Simulation summary

We ran DFT (PBEsol) on Al₃In₂N₈Y₃ (space group Cm) and found that its electron effective mass m* is 0.47 m₀. We ran PET-OMat-S (machine-learned potential) on MoP (molybdenum monophosphide) (space group I4₁md) and found that its shear modulus (VRH average) is 112.7 GPa, its VRH Young's modulus is 286.8 GPa, its elastic constant C11 is 369.9 GPa, its elastic constant C12 is 158.0 GPa, its elastic constant C13 is 134.1 GPa and its elastic constant C33 is 312.1 GPa.